Simulation summary

r2SCAN+rVV10 gives CuSn2ZnO4 (copper tin zinc oxide) (space group Imm2, No. 44) (at 3 GPa) a lattice constant a of 5.340 Å, a lattice constant b of 5.438 Å, a lattice constant c of 8.349 Å, a density of 5.894 g/cm³, a mean distance to the nearest neighbour of 2.014 Å and a mean distance from the Cu site to its 4 nearest neighbours of 1.947 Å. DFT-PBE predicts that HfZrGeSiO8 (space group I-4, No. 82) has a volume of 10.3 Å³ per atom. vdW-DF predicts that Sr2HfSnO6 (strontium hafnium tin oxide) (space group I4/m, No. 87) (remark: doubtful: it includes the strain energy of another functional's geometry) has a formation energy of -3.01 eV per atom. PET-OMat-S (machine-learned potential) gives Pt6GeSi2 (space group P-62m, No. 189) (+1% biaxial strain in the (0001) plane) a volume of 15.3 Å³ per atom. DFT (LDA) gives Cu2ZnGeTe4 (space group I-4, No. 82) (+0.8% biaxial strain in the (001) plane) a volume of 26.4 Å³ per atom. DFT-PBEsol predicts that YScN2 (space group P4/mmm) (-3% uniaxial strain along [100]) (remark: without LO-TO splitting) has a highest zone-center phonon frequency of 521 cm⁻¹. DFT-PBE gives AgCuO4 (space group Imma) (+2% uniaxial strain along [010]) a lattice constant a of 5.572 Å, a lattice constant b of 6.288 Å, a lattice constant c of 9.315 Å, a density of 4.790 g/cm³, a mean distance to the nearest neighbour of 1.960 Å and a shortest distance from O to its first shell of neighbours of 1.886 Å. PBE+D3(BJ) predicts that a free-standing 2D crystal of GeSnI4 (+0.75% biaxial strain in its plane) has an electron affinity of 4.04 eV. MACE-MPA-0 (machine-learned potential) predicts that Ni4Sn3Si (nickel tin silicide) (space group Pm, No. 6) (+1.5% biaxial strain in the (010) plane) has a volume of 15.8 Å³ per atom. MACE-MPA-0 (machine-learned potential) gives the Mn-Fe-Co-Ni compound MnFeCo3Ni3 (space group P-4m2, No. 115) a volume of 11.4 Å³ per atom. DFT-PBE predicts that In4GeO8 (space group C2/m, No. 12) has a volume of 14.1 Å³ per atom. DFT-PBEsol gives HfTiSi2 (hafnium titanium silicide) (space group Pmc21, No. 26) a density of states within about 0.2 eV of the Fermi level of 0.270 states/eV per atom.